Computed values

Crystal	Symmetry	Case	Method	Remark	Result
CaN6	Fddd	As substituting for N (2-fold site), 1 in 36	vdW-DF3-opt1	doubtful: it includes the strain energy of another functional's geometry	substitution energy E_sub 3.3 eV
Cd2In2O5	R3m	-	hybrid DFT (HSE06)	-	conduction-band effective mass 0.20 m_0
AgGeSi2Sr2	Fmmm	-	DFT (PBEsol)	-	mean density of states in a window of roughly ±0.4 eV centred on EF 0.249 states/eV per atom
GeMn2O4	-	(010) thin film, approximately 14 Å thick, with Mg on the outermost Mn sites	hybrid DFT (HSE06)	doubtful	calculated energy band gap 2.1 eV
Ag3Au	Cmcm	(1 1 0) slab, 9.9 Å slab	DFT (r2SCAN)	-	γ_surf 1.2 J m-2
NbS2	-	As_S in a sheet, 1 in every 24 substituted	hybrid DFT (HSE06)	doubtful: it includes the strain energy of another functional's geometry	substitution energy E_sub 0.6 eV
Ni2YZn4	P4_2/mnm	(0 0 1) slab, 8.0 Å slab	optPBE-vdW	-	work function 4.4 eV
TiPd2Au4	C2/m	-	mBEEF	doubtful: it includes the strain energy of another functional's geometry	ΔHf -0.4 eV per atom
AgGa2Sc2	C2/m	(0 1 0) slab, 8.5 Å slab	DFT (LDA)	-	calculated energy band gap 0.0 eV
CuTiZr	-	(110) thin film, approximately 9 Å thick, with Au on the outermost Cu sites	PBEsol+DMFT	-	calculated energy band gap 0.0 eV
AgPd3Ti2	P4/mmm	Ti_Pd^{0} (next to 4 Pd and 8 Ti), 24 atoms per supercell	DFT (PBEsol)	-	mean outward displacement of first-shell atoms from the defect site 0.017 Å; maximum host-atom displacement 0.027 Å
Zn3Mo2O9	P21/m	Cu substituting for Zn (site 3 of 3), 1 in 6	TM	-	calculated largest energy gap near the Fermi level 1.893 eV; calculated E_LUMO − E_HOMO 1.063 eV
CoHfRuSc	P4mm	(1 1 0) slab, 4.5 Å slab	DFT (PBEsol)	-	γ_surf 2.1 J m-2
MoN4Nb2Zr	P3m1	Va_N^{0} (next to 3 Mo and 3 Nb), 32-atom supercell, referenced to the pure elements	r2SCAN+SOC	doubtful: it includes the strain energy of another functional's geometry	defect formation energy 1.5 eV
AlP3Si	Pnma	(0 0 1) slab, 9.1 Å slab	DFT (r2SCAN)	-	mean NN distance 2.237 Å; film thickness measured between the outermost atomic centers 7.664 Å; shortest interatomic distance 2.113 Å
Cu2HgSiSe4	Pmn21	Fe substituting for Cu, 1 in 8	DFT (PBEsol)	-	total spin magnetic moment of the cell 3.074 μ_B; max. atomic spin moment ms 2.644 μ_B
Ca2Nb2O7	Fd-3m	Ru_Ca, 1 in every 8 substituted	DFT (LDA)	-	total spin magnetic moment of the cell 4.032 μ_B; max. atomic spin moment ms 3.023 μ_B
BiGaIn4Sn2	P-4m2	-	DFT (PBEsol)	doubtful: the cell and its end members may not have kept one structure	energy relative to the composition-weighted average of In6GaBi and Sn6GaBi in their P4/mmm forms 6.096 meV/atom
Sc2HfPd3Ge3	Amm2	neutral Ge vacancy (next to 2 Hf, 3 Pd and 4 Sc), 36-atom cell	BLYP	-	mean density of states in a window of roughly ±0.4 eV centred on EF 0.573 states/eV per atom
GeSi5Ti3	C2	-	PET-MAD-S 1.6 (machine-learned potential)	-	B0 130 GPa
Mo4NbP6Ta	P-6m2	As_P (next to 3 Mo and 3 Ta), 1 in every 18 substituted	DFT (r2SCAN)	-	substitution energy E_sub 0.9 eV
WPt2	Cmcm	(001) surface, 6.8 Å film	MVS	-	work function 5.2 eV
Ca2MgPAs	Cmc21	neutral As vacancy, 30-atom cell	DFT (r2SCAN)	-	mean outward displacement of first-shell atoms from the defect site 0.021 Å; maximum host-atom displacement 0.145 Å
Cu2InSeS2	Cc	(010) surface, 11.6 Å film	hybrid DFT (HSE06)	doubtful: it includes the strain energy of another functional's geometry	γ_surf 0.5 J m-2
In2O3	Pbcn	(010) surface, 11.1 Å film	DFT (LDA)	doubtful: it includes the strain energy of another functional's geometry	γ_surf 1.6 J m-2
TaW6	R-3	(10-10) surface, 10.3 Å film	r2SCAN+D3(BJ)	doubtful: it includes the strain energy of another functional's geometry	γ_surf 4.2 J m-2
In2SnGeTe4	P2/m	Bi substituting for Te (next to 2 Ge, 3 In and 1 Sn), 4.17% Bi	DFT (PBEsol)	-	mean density of states in a window of roughly ±0.4 eV centred on EF 0.401 states/eV per atom
GdRu4Sn6	I-42m	-	DFT (r2SCAN)	-	magnetic moment 0.6 μB/atom
N5TaW4	Cm	Ta_W^{0} (site 1 of 2), 30 atoms per supercell	DFT (LDA)	-	mean density of states in a window of roughly ±0.4 eV centred on EF 0.428 states/eV per atom
B6LuMgSc	P-6m2	-	DFT (r2SCAN)	-	V/N 10 A^3/atom
wolframite-type InO4V	-	Al_V, 1 in every 4 substituted	r2SCAN+D3(BJ)-ATM	-	total spin magnetic moment of the cell 2 μ_B; max. atomic spin moment ms 0.699 μ_B
GeSi4Sn3	P3m1	In_Sn (site 1 of 3), x_In = 16.7%	hybrid DFT (HSE06)	-	mean density of states in a window of roughly ±0.4 eV centred on EF 0.128 states/eV per atom